We ran rev-vdW-DF2 on wurtzite silicon carbide (remark: doubtful: it includes the strain energy of another functional's geometry) and found that its energy relative to the R3m structure is 4.76 meV/atom.
When NbMoSe2S2 (P3m1) (P3m1 order with 20% unlike pairs) is calculated with GFN1-xTB (tight binding), the calculated band gap is 0.00 eV.